Cs2TlErBr6 (space group P21/c) was studied in HSE06, on r2SCAN+rVV10's cells (remark: 4f levels left out), where its V(dE_g/dV) from HSE06 equals 3.48 eV and its rate of change of the HSE06 band gap with pressure equals -215.9 meV per GPa.